Task: estimate the GAM result for the gold indium germanide Au5InGe (space group P4/mmm).
Answer: mean density of states in a window of roughly ±0.4 eV centred on EF 0.306 states/eV per atom

Q: What does PBEsol give for Hg substituting for Al in Ca4Al6O13 (space group I-43m) (1 in 12)?
A: The M_tot per cell is 0.999 μ_B and the largest atomic spin magnetic moment is 0.131 μ_B.